Computed values

α-Al2O3 [R-3c], vacancy on the Al sublattice, charge -2, spin 1/2, about C1 symmetry, nucleus: Al with 6 O at 1.91 to 1.93 Å, part of the defect, 3.76 Å from the atom with the most spin
functional: DD-PBE0 on HSE06 geometries
²⁷Al nuclear quadrupole coupling constant (NQCC): 3.80 MHz
Voronoi atomic spin population ρ: 0.000 electrons

wurtzite AlN [P63mc], Ge-on-Al substitution, charge 0, spin 1/2, about Cs symmetry, nucleus: Al with 4 N at 1.89 to 1.90 Å, 5.22 Å from the atom with the most spin, mean of 2 alike
functional: r2SCAN on HSE06 geometries
remark: this charge is never the stable one
²⁷Al nuclear quadrupole coupling constant (NQCC): 1.81 MHz
Voronoi atomic spin population ρ: 0.003 electrons